Calculated properties

compound, symmetry, case, method, remark, slope of the migration barrier with tensile biaxial strain in the (110) plane (minimum over orientations) [meV/%], slope of the migration barrier with tensile biaxial strain in the (110) plane (maximum over orientations) [meV/%], slope of the migration barrier with tensile strain under uniaxial stress along [100] [meV/%]
Nb, Im-3m, "Au migration by the vacancy mechanism, path: the lowest for long-range travel, on Nb's site, paired with a vacancy of Nb", PBEsol, this method makes the host too soft in shear; an unconfirmed saddle; this method missed its lab check, -57, 48, -3